Simulation summary

Ru2LaSrGe2 (P4mm), hafnium substitutional on lanthanum, on 1 of 4 sublattice sites
functional: GGA-PBEsol
substitution energy E_sub: 0.9 eV

ZnAu11Ba (C2/m)
functional: PET-OMat-S (machine-learned potential)
bulk modulus B: 96 GPa